Formula  Symmetry  System  Theory  Result
Y4Cu2Cd3  P2/m  -  r²SCAN  crystallographic density Dx 6.48 g cm⁻³; decomposition energy ΔEd (compound minus competing phases) 31 meV/atom; crystal binding energy relative to isolated atoms 3.38 eV atom⁻¹; density of states at the Fermi level 0.72 per eV per atom
PrBi3Se6  P21/m  (001) surface  r2SCAN+rVV10  surface energy γ 0.40 J m⁻²
LuCuIn  P-62m  -  r2SCAN+rVV10  atomic volume 19.6 Å3/atom
BaAuSi  P213  (110) surface  r²SCAN  WF 2.13 eV
WRu3  P63/mmc  (10-13) surface  r²SCAN  WF 4.47 eV
Sr2La2O5  Cmce  -  r2SCAN+rVV10  crystallographic density Dx 6.24 g cm⁻³; decomposition energy ΔEd (compound minus competing phases) 52 meV/atom; crystal binding energy relative to isolated atoms 6.33 eV atom⁻¹
Ni7Zn2Ga3  Fmmm  (110) surface, without spin polarization  r²SCAN  surface energy γ 1.58 J m⁻²
ZnSnBi2  I-42d  -  Meep, on r2SCAN+rVV10  dense-line contrast of the mask 93.0 %; mask ΔBF between two pitches 15.5 nm
AgInSeS  I212121  -  r2SCAN, of the electrons alone, at long wavelengths  Δn 0.016; refractive index n 2.717
Sc2PdCu2  I4/mmm  -  r²SCAN  crystallographic density Dx 6.68 g cm⁻³; decomposition energy ΔEd (compound minus competing phases) 12 meV/atom; crystal binding energy relative to isolated atoms 4.49 eV atom⁻¹; density of states at the Fermi level 0.40 per eV per atom
cubic perovskite BaNbO3  Pm-3m  -  anisotropic Eliashberg theory in PBEsol  anisotropic Eliashberg Tc 0.0 K
Ba3SrMo4O16  P1  -  perturbation theory (r2SCAN+U)  AMSET input high-frequency relative permittivity 3.4